When calcite LuBO3 is calculated with DFT (r2SCAN), the electronic permittivity is 3.27.
We ran DFT (r2SCAN) on Li6MgMoO6F2 (Fm-3m, #225) and found that its electronic permittivity is 3.58, its lowest optical vibration at Γ is 214 cm⁻¹ and its highest vibration at Γ, with the longitudinal shift is 791 cm⁻¹.
When SrB4O7 (C2, #5) is calculated with DFT (r2SCAN), the electronic permittivity is 3.02, the lowest optical vibration at Γ is 118 cm⁻¹ and the highest vibration at Γ, with the longitudinal shift is 1339 cm⁻¹.
We ran DFT (r2SCAN) on RaMgAcTaO6 (P42/mmc) and found that its electronic permittivity is 4.27, its lowest optical vibration at Γ is -52 cm⁻¹ and its highest vibration at Γ, with the longitudinal shift is 786 cm⁻¹.
When SrCaCu4S4 (P-3m1) is calculated with DFT (r2SCAN), the electronic permittivity is 7.46.
We ran DFT (r2SCAN) on HfZr2O6 (P4_2/nmc, #137) and found that its electronic permittivity is 4.96, its lowest optical vibration at Γ is 25 cm⁻¹ and its highest vibration at Γ, with the longitudinal shift is 738 cm⁻¹.
When CaBr2 (C2/c) is calculated with DFT (r2SCAN), the electronic permittivity is 2.95.
We ran DFT (r2SCAN) on Bi2AcO4Cl (P4/mmm) and found that its electronic permittivity is 5.20.
When LiLa(CN2)2 (I4/mcm) is calculated with DFT (r2SCAN), the electronic permittivity is 4.14, the lowest optical vibration at Γ is 97 cm⁻¹ and the highest vibration at Γ, with the longitudinal shift is 2229 cm⁻¹.
When BeSiO3 (Aem2, #39) is calculated with hybrid DFT (HSE06), the electronic permittivity is 2.49, the lowest optical vibration at Γ is 133 cm⁻¹ and the highest vibration at Γ, with the longitudinal shift is 1211 cm⁻¹.
We ran DFT (r2SCAN) on RbTaF6 (Fm-3m, #225) and found that its electronic permittivity is 1.66, its lowest optical vibration at Γ is 14 cm⁻¹ and its highest vibration at Γ, with the longitudinal shift is 693 cm⁻¹.
We ran DFT (r2SCAN) on SrPb3S4 (Pm-3m, #221) and found that its electronic permittivity is 11.44.
When CsH4F5 (Fdd2, #43) is calculated with DFT (r2SCAN), the electronic permittivity is 1.78, the lowest optical vibration at Γ is 37 cm⁻¹ and the highest vibration at Γ, with the longitudinal shift is 3454 cm⁻¹.
We ran HSE06+D3 on NaCuSe (P6_3/mmc, #194) and found that its electronic permittivity is 6.24, its lowest optical vibration at Γ is 65 cm⁻¹ and its highest vibration at Γ, with the longitudinal shift is 250 cm⁻¹.
We ran DFT (r2SCAN) on Ca4SbAsO (I4mm, #107) and found that its electronic permittivity is 7.24.
We ran DFT (r2SCAN) on SrTa2O6 (P4/mmm) and found that its electronic permittivity is 4.71, its lowest optical vibration at Γ is 64 cm⁻¹ and its highest vibration at Γ, with the longitudinal shift is 993 cm⁻¹.
We ran PBEsol+U on MnV2O4 (I4_1/a, #88) and found that its electronic permittivity is 5.79, its lowest optical vibration at Γ is 158 cm⁻¹ and its highest vibration at Γ, with the longitudinal shift is 660 cm⁻¹.